Computed values

Al(C2H5)3 adsorbed on Al-terminated γ-TiAl(110) precovered with 17.5 Al per nm², 1.37 nm² cell
functional: RPBE//rev-vdW-DF2
remark: the same calculation in rev-vdW-DF2 missed its lab check on clean surfaces
ΔE_ads (negative for stable adsorption): 0.09 eV

fluorinated monoclinic HfO2(-111) with a surface F density of 18.3 × 10¹⁴ cm⁻², intact adsorbed NH3, surface coverage 0.76 nm⁻²
functional: r2SCAN on r2SCAN+rVV10 geometries
remark: the surface is metastable, as it has a lower form; a bond of the surface opens
change in vacuum level on adsorption (after minus before): -0.53 eV

V_Ga near the interface of pseudomorphic Al0.25Ga0.75N on GaN(0001), 4.2 Å from interface 1 toward the Al0.25Ga0.75N interior, Ga-face ((0001)) GaN abutting Al0.25Ga0.75N, 4 N neighbour shell
functional: r2SCAN
remark: one site in one model; the defect moves or rebonds away from this site; a broken-symmetry spin state; the same calculation in HSE06 missed its lab check
effective correlation energy U for defect charge q = +1: 0.33 eV

bilayer of GaSe-type Ga2SSe (S-Ga-Ga-Se from the bottom) on ZrS2 midway between AbC AbbA and AbC BccB stacking, site order bottom to top, uppercase = anion, coherently strained layers
functional: HSE06-D3(BJ) on r2SCAN+rVV10 geometries
remark: not checked against measurements
potential step (top vacuum minus bottom vacuum): 233.6 mV

h-BN-like GaN with 16.7% In substitution on the cation sublattice, layers constrained to be planar, in-plane lattice fixed to that of wurtzite (0001) at -3% biaxial strain, one Ga40In8N48 special quasirandom structure
functional: HSE06 on r2SCAN+rVV10 geometries
remark: not checked against measurements
ΔEv (Ev minus that of the wurtzite film, anion-referenced): -0.21 eV
ΔEc (conduction-band edge minus that of the wurtzite film, anion-referenced): -0.61 eV

gaseous Ni(CO)2(py), name: dicarbonyl(pyridine)nickel
functional: G0W0@ωB97X-D3(BJ)//ωB97X-D3(BJ)
remark: not checked against measurements
vertical ionization energy from occupied level 19 (counted from the HOMO, degenerate levels as one): 18.5 eV
vertical ionization energy from occupied level 20 (counted from the HOMO, degenerate levels as one): 21.3 eV
vertical ionization energy from occupied level 21 (counted from the HOMO, degenerate levels as one): 24.9 eV
vertical ionization energy from occupied level 22 (counted from the HOMO, degenerate levels as one): 26.0 eV
vertical ionization energy from occupied level 23 (counted from the HOMO, degenerate levels as one): 29.9 eV
vertical ionization energy from occupied level 24 (counted from the HOMO, degenerate levels as one): 33.7 eV

Ru(0001), with a quarter layer of O in hcp hollows (2×2), surface O atom (bonded to 3 Ru, and to Hf of the adsorbate; 0.1 Å above the adsorbate-free surface's top heavy atom) beside intact adsorbed Hf(NEt2)4, coverage 0.57 per nm²
functional: RPBE ΔSCF on r2SCAN+rVV10 geometries
remark: its lab check passed, but had no case like this
O 1s core-level binding energy relative to EF (calibrated against one experimental peak): 530.46 eV

gas-phase dissociative ionization e⁻ + MnCp(CO)(OH2) → Mn(CO)(OH2) + Cp⁺ + 2 e⁻
functional: r2SCAN-D4//ωB97X-D3(BJ)
remark: not checked against measurements; a ground state's spin is unsure
0 K thermochemical threshold energy: 11.61 eV

oxygen vacancy with incorporated nitrogen near the interface between amorphous HfO2 and the amorphous SiO2 beneath it, 1.2 Å into the a-HfO2 from interface 1
functional: HSE06
remark: one site in one model; includes a wider rearrangement of the stack; not checked against measurements
E_bind of N (isolated-atom reference, positive = stable against loss of the atom), same charge +1 with and without the atom: 4.26 eV

W(110), with half a layer of O in threefold hollows (2×1), C atom (in C2H5Zn; bonded to 3 H and C) of the adsorbed product of the step ZnEt2 → ZnEt* + Et*, coverage 0.88 per nm²
functional: PBEsol ΔSCF on r2SCAN+rVV10 geometries
remark: its lab check passed, but had no case like this; the product may have lower forms
C 1s core-level binding energy relative to EF (calibrated against one experimental peak): 284.30 eV

gas-phase ion-pair formation e⁻ + CoCp(C2Me2)(CO) → Co(C2Me2)(CO)⁺ + Cp⁻ + e⁻, C2Me2: 2-butyne
functional: ωB97M-V//ωB97X-D3(BJ)
remark: not checked against measurements
0 K thermochemical threshold energy: 7.09 eV

gas-phase dissociative ionization e⁻ + TiCl4(py) → TiCl4 + pyridine⁺ + 2 e⁻, py: pyridine
functional: r2SCAN-D4//ωB97X-D3(BJ)
remark: not checked against measurements
0 K thermochemical threshold energy: 9.46 eV

non-crystalline Ga-Zn oxide of metal composition Ga:Zn = 1:2, H atom (of a hydroxyl; nearest O at 0.968 and 2.51 Å; its O has Zn at 2.05 Å (which has 4 O), Ga at 2.19 Å (5 O), Zn at 2.19 Å (5 O)) at interstitial H (charge -1; as a hydroxyl; nearest metals Zn at 2.5 Å, Zn at 2.6 Å, Ga at 2.7 Å, Zn at 2.7 Å and Ga at 2.7 Å)
functional: r2SCAN
remark: such values missed their lab check, which had only other elements; a learned potential made the glass; metals trap two of the electrons, and in HSE06 such forms are almost never as stable as charge +1; includes a lasting rearrangement of the glass
²H quadrupole coupling constant C_Q: 0.297 MHz
EFG tensor asymmetry: 0.04

BeO (P6_3mc), WZ, (0001)[2-1-10] shear loading, other σij = 0
functional: PBEsol
true shear stress at a shear strain of 1.4%: 1.91 GPa
true shear stress at a shear strain of 3.5%: 4.75 GPa
true shear stress at a shear strain of 7%: 9.31 GPa
true shear stress at a shear strain of 10.5%: 13.5 GPa
true shear stress at a shear strain of 14%: 17.2 GPa
true shear stress at a shear strain of 17.5%: 20.2 GPa

SnF4(001) surface, ligand transfer F* + BCl3 → Cl* + BFCl2, which hands Cl to a top Sn atom (originally bonded to 6 F; already with 1 Cl in place of as many F), A = 1.65 nm² per surface cell
functional: transition-state theory on r2SCAN+rVV10
remark: this method missed its lab check on barriers; the products lie above the transition state
base-10 logarithm of the forward rate per unoccupied site in s⁻¹, from the gas at 1 Torr, 150 °C: -6.2
base-10 logarithm of the forward rate per unoccupied site in s⁻¹, from the gas at 1 Torr, 250 °C: -4.9
base-10 logarithm of the forward rate per unoccupied site in s⁻¹, from the gas at 1 Torr, 350 °C: -4.0
log10 of the unimolecular rate constant in s⁻¹ at 150 °C, adsorbed state to transition state: 1.6
log10 of the unimolecular rate constant in s⁻¹ at 250 °C, adsorbed state to transition state: 3.4
log10 of the unimolecular rate constant in s⁻¹ at 350 °C, adsorbed state to transition state: 4.6

4H-SiC (P6_3mc), complex formed by arsenic on the silicon site and hydrogen in an interstitial position, at the h site of Si, total magnetic moment 0 μ_B for q = +2 and 1 μ_B for q = +1, metastable configuration for q = +1
functional: r2SCAN
remark: a lower electronic state was found; one charge is never the lowest (negative U); the pair isn't bound at some charges; one vibration describes it poorly; from an extrapolated curve; such barriers missed their lab check, and real ones can be far lower
height of the crossing point above the initial-state minimum in the configuration coordinate diagram, electron capture at q = +2: 0.03 eV
Marcus barrier for electron capture in charge state +2: 0.08 eV
nonradiative hole capture barrier in the Marcus approximation, charge state +1 before capture: 0.01 eV

bare Ta(100) surface, recoil ejection of Ta from the surface, outward impulse perpendicular to the surface on the uppermost Ta atom with 9 Ta–Ta bonds to the slab, recoil energy 9.841 eV, 0 K cell of area 0.87 nm², single simulation
functional: r2SCAN molecular dynamics
Ta kinetic energy perpendicular to the surface at 16.53 fs: 8.81 eV
Ta kinetic energy perpendicular to the surface at 35.06 fs: 6.83 eV
Ta kinetic energy perpendicular to the surface at 52.64 fs: 5.22 eV
Ta kinetic energy perpendicular to the surface at 77.42 fs: 3.55 eV
Ta kinetic energy perpendicular to the surface at 107.81 fs: 2.30 eV
Ta kinetic energy perpendicular to the surface at 143.53 fs: 1.49 eV

the reaction ZrI4* + AlI2* → AlI3* + ZrI3* on Al-terminated D023-ZrAl3(110)
functional: harmonic transition-state theory on r2SCAN+rVV10//rev-vdW-DF2
remark: the same calculation in rev-vdW-DF2 missed its lab check on barriers; only an estimate, as no saddle converged; further bonds break past the saddle
log₁₀(k1/s⁻¹), forward step, per site with θ = 1 for each adsorbed reactant, T = 200 °C: 6.8
log₁₀(k1/s⁻¹), forward step, per site with θ = 1 for each adsorbed reactant, T = 300 °C: 7.8
log₁₀(k1/s⁻¹), forward step, per site with θ = 1 for each adsorbed reactant, T = 400 °C: 8.6
log10 of the reverse rate coefficient in s⁻¹ per surface site at 300 °C, for unit coverages of the reacting species: 10.9

slab model of the orthorhombic Pbcn Hf0.5Zr0.5O2 (111) surface (free-standing, 5 cation layers), indexed with a = 4.9 Å, b = 5.7 Å, c = 5.2 Å, Hf and Zr on alternating planes, each surface with 2 NH in place of O per 48 Å²
functional: r2SCAN+rVV10
remark: not checked against measurements; it may have no barrier to the lower form; sensitive to the arrangement of H; only metastable
average bond length of 3-fold coordinated N at the surface with the lower vacuum level: 2.09 Å
⟨q_Bader⟩ of N bound to 3 cations at the lower-E_vac surface: -1.70 e
average cation–NH2 bond length for NH2 coordinated to 2 cations on the lower-vacuum-level face: 2.28 Å
average Bader charge of NH2 bonded to 2 cations on the surface with the lower vacuum level: -0.62 e
average bond length of 2-fold coordinated O at the surface with the lower vacuum level: 1.99 Å
⟨q_Bader⟩ of O bound to 2 cations at the lower-E_vac surface: -1.29 e

Ru(0001)–amorphous SiO2–Ru(0001) junction with O added at an areal density of 1.1 nm⁻², added N atom (bonded to 2 Si at 1.65 Å with an angle of 135°; 4.4 Å into the amorphous SiO2 from the electrode's outer plane) at N on O's site (4.4 Å into the amorphous SiO2 from the electrode's outer plane) in a stack
functional: r2SCAN
remark: one small model of the interface
N Bader charge (ground state): -2.14 e
change in the atom's electron count on creating its core hole, for bands within about 1 eV of the Fermi level: -1.13

Ti2AlC (P63/mmc), Ar trapped at a vacancy of C, Ar next to 6 Ti, including the vacancy's formation, Ar taken from Ar gas, removed C referred to the pure element
functional: r2SCAN+rVV10 on rescaled r2SCAN geometries
remark: not checked against measurements
energy of solution ΔE_sol (ZPE not included): 8.60 eV
heat of solution with the ZPE correction calculated in r2SCAN: 8.66 eV

a-SiO2 terminated by OH at an areal density of 4.1 nm⁻², band of the bend of OH bonded to Si (the highest in wavenumber of 3 such; one mode per cell) at the reacting site before the step O-H* + SiMe3(OEt) → O-SiMe2(OEt)* + CH4, A_cell = 1.5 nm²
functional: r2SCAN+rVV10
remark: not checked against measurements; one small patch, and a learned potential made the glass
per-cell infrared absorption intensity for light polarized normal to the surface: 29 km/mol

dissociation of adsorbed CHN(CH)CH2CHN into adsorbed CHN(CH)CHCHN and H on the Co/Si-terminated CoSi2(110) surface
functional: harmonic transition-state theory on RPBE//rev-vdW-DF2
log10(k1/s⁻¹), forward step, T = 200 °C: 6.1
log10(k1/s⁻¹), forward step, T = 300 °C: 7.4
log10(k1/s⁻¹), forward step, T = 400 °C: 8.3
log10 of the reverse rate coefficient in s⁻¹ per surface site at 300 °C, for unit coverages of the reacting species: 6.0

gaseous Ni(OH)(iPr-amd)⁺, quartet, cation of: (N,N'-diisopropylacetamidinato)(hydroxo)nickel
functional: r2SCAN-D4//ωB97X-D3(BJ)
remark: the doublet is spin-contaminated, so the true gap may differ much; a ground state's spin is unsure
ΔEel(quartet → doublet): 0.15 eV